Calculated properties

monoclinic ZrO2 (P21/c, #14), complex of a chlorine atom occupying an oxygen lattice site and a fluorine atom occupying an oxygen lattice site, charge +1, spin 1/2, on the O site with 3 Zr at a mean 2.09 Å and the O site with 3 Zr at a mean 2.09 Å, about C1 symmetry, nucleus: Zr with 7 O at 2.05 to 2.28 Å, 3.18 Å from the atom with the most spin by HSE06 -> spin density integrated over the atom's Voronoi cell 0.108 electrons, s-projected spin magnetization within the atom's PAW sphere 0.007 electrons, integrated d spin density inside the atomic PAW sphere 0.074 electrons, f-projected spin magnetization within the atom's PAW sphere 0.001 electrons
4H-SiC (P63mc), Be on Si's site next to S on C's site, 4H polytype, charge +1, spin 1/2, on the hexagonal site of Si and the quasi-cubic site of C, about C1 symmetry, nucleus: Si with 4 C at 1.87 to 1.89 Å, 1.87 Å from the atom with the most spin, the higher in isotropic coupling's size of 2 such by HSE06 -> spin density integrated over the atom's Voronoi cell 0.003 electrons, s-projected spin magnetization within the atom's PAW sphere -0.003 electrons, spin-up minus spin-down p occupation in the atom's PAW sphere -0.005 electrons, integrated d spin density inside the atomic PAW sphere 0.009 electrons
α-Ge, complex of a substitutional nitrogen atom and a germanium vacancy, at the measured lattice, charge -2, spin 1/2, about Cs symmetry, nucleus: Ge with 4 Ge at 2.45 to 2.49 Å, 4.33 Å from the atom with the most spin, mean of 2 alike by r2SCAN on HSE06 geometries (remark: probably depends on the cell's size; sensitive to the k-mesh) -> spin density integrated over the atom's Voronoi cell 0.036 electrons
zincblende GaP, complex of a sulfur atom occupying a phosphorus lattice site and a gallium vacancy, charge 0, spin 1, about C3v symmetry, nucleus: P with 4 Ga at 2.36 to 2.37 Å, 3.91 Å from the atom with the most spin, mean of 3 alike by DD-PBE0 on HSE06 geometries -> spin density integrated over the atom's Voronoi cell 0.032 electrons
cassiterite (SnO2), rhodium atom occupying a tin lattice site, charge 0, spin 1/2, about D2h symmetry, nucleus: Rh with 6 O at 1.97 to 2.01 Å, part of the defect and with the most spin by DD-PBE0 on HSE06 geometries -> spin density integrated over the atom's Voronoi cell 0.718 electrons
zincblende GaAs (F-43m, #216), complex of a tin atom occupying a gallium lattice site and an arsenic vacancy, charge +1, spin 1/2, about Cs symmetry, nucleus: Ga with 4 As at 2.45 to 2.46 Å, 7.85 Å from the atom with the most spin by DD-PBE0 on HSE06 geometries (remark: this charge is never the stable one) -> spin density integrated over the atom's Voronoi cell 0.025 electrons
2H-AlN, complex of a calcium atom occupying an aluminum lattice site and an yttrium atom occupying an aluminum lattice site, charge +1, spin 1, about Cs symmetry, nucleus: Ca with 5 N at 2.19 to 2.69 Å, part of the defect, 2.21 Å from the atom with the most spin by DD-PBE0 on HSE06 geometries -> spin density integrated over the atom's Voronoi cell 0.099 electrons
hafnon (HfSiO4), complex of an aluminum atom occupying a silicon lattice site and a titanium atom occupying a hafnium lattice site, charge +2, spin 3/2, about C1 symmetry, nucleus: Si with 4 O at 1.60 to 1.66 Å, 3.52 Å from the atom with the most spin by DD-PBE0 on HSE06 geometries -> spin density integrated over the atom's Voronoi cell -0.010 electrons